Calculated properties

WC predicts that FeNiB (Fmmm) (-3% biaxial strain in the (010) plane, other dimensions held) has a mean density of states in a window of roughly ±0.2 eV centred on EF of 0.875 states/eV per atom, a degree of spin polarisation around EF of -8.10 % and a largest atomic spin magnetic moment of 1.500 μ_B. DFT (PBE) predicts that wurtzite SiC (+0.75% (0001) biaxial strain) has an out-of-plane strain ε⊥ for the (0001) orientation of -0.134 %. DFT (r2SCAN) predicts that BaAgBi (P63/mmc) has a K0 of 38 GPa. DFT (r2SCAN) predicts that MgSnSiO5 (Amm2) has a longest Si–X distance (X = first-shell neighbor) of 1.903 Å. DFT-LDA gives ordered Ga0.5In0.25Al0.25P (P3m1) (P3m1 ordering, 30% unlike pairs) (remark: doubtful: it includes the strain energy of another functional's geometry) an enthalpy of formation of -0.37 eV per atom. DFT (PBE) predicts that CuPt-ordered Ga2PAs (R3m) (+1.5% biaxial strain in the (0001) plane) has a hole effective mass (harmonic mean over directions) of 0.102 m_0, a strain energy of 4.687 meV atom⁻¹ and a direction-averaged in-plane stress σip (positive for tension) of 2.298 GPa. DFT (PBEsol) predicts that V2WMo2C5 (R-3m) has a cell volume per atom of 9.6 Å³ per atom. DFT (PBE) predicts that sinoite (Si2N2O) (-1% [100] uniaxial strain) has a strain energy of 1.109 meV atom⁻¹ and a uniaxial tensile stress (negative in compression) of -2.740 GPa.